Simulation summary

TiCd10Ge4S20 (I-4) by HSE06+D3 → computed band gap 3.20 eV
GeSi14C15 (Cm) by DFT-HSE06 → computed band gap 2.84 eV
rhombohedral perovskite AlLaO3 by DD-r²SCANH with spin-orbit coupling → computed band gap 6.25 eV [lab value: band gap 5.6 eV (perovskite)]
V4Ti3CoS14 (P3) by DFT-HSE06 → computed band gap 0.52 eV
SO3 (P21/c) by evGW0 → computed band gap 9.95 eV
CaAgSF (Pccm), start: r²SCAN by GW (G0W0@r²SCAN) → computed band gap 3.24 eV
ordered Hf0.5Zr0.5O2 (P21/c) by DFT-HSE06 → computed band gap 5.31 eV
TlPO4 (I41/amd) by DFT-HSE06 → computed band gap 3.01 eV
C15 Fe2Zr by DFT-PBEsol → computed band gap 0.00 eV
Ga4O8H8Cl3F (P1) by DFT-HSE06 → computed band gap 5.07 eV
Mo3Gd25O48 (R-3) by DFT-HSE06 → computed band gap 0.00 eV
Zn2BeTe3 (Imm2) by r²SCAN+rVV10 → computed band gap 2.31 eV
HfNTe (P2/c) by DFT-HSE06 → computed band gap 0.27 eV
In4MgTe4 (R-3m) by DFT-PBEsol → computed band gap 0.00 eV
MnBa2O3 (C2/c) by r²SCAN+U → computed band gap 2.74 eV
ordered Ge0.5Si0.5Te (P63mc) by DFT-HSE06 → computed band gap 0.00 eV
Al2Ga2Zn2Au3Pd3 (P-3m1) by revTPSS → computed band gap 0.00 eV
Lu17Al15O48 (P-1) by DFT-r2SCAN → computed band gap 6.00 eV
tetragonal β-Bi2O3 by r²SCANh → computed band gap 2.79 eV [lab value: band gap 2.58 eV (β, tetragonal)]
MgZnTe2 (I-42d) by DD-r²SCANH with spin-orbit coupling → computed band gap 2.96 eV
PbZn16Ge15Sb31I (P1) by HSEsol → computed band gap 0.54 eV
Ni2PtIrO8 (Cmm2) by DFT-HSE06 → computed band gap 0.00 eV
Ga2LiPN4 (I-4) by DFT-HSE06 → computed band gap 4.25 eV
Nb2O9C2 (C2/m) by HSEsol → computed band gap 3.72 eV